Q: What does r2SCAN give for BaZnB2O5 in C2?
A: The electrons per atom (filled shells, O 2p) is 5.1 and the band centre from the valence band top (filled shells, O 2p) is -3.03 eV.